AlB₄N₅ (space group I-4m2, #119), (100) biaxial strain, ε = -1.5% by RS-DDH -> computed smallest valence-to-conduction band gap at the same k-point 5.557 eV
Ga5ScN6 (space group Pmm2) by DSH -> computed smallest valence-to-conduction band gap at the same k-point 3.521 eV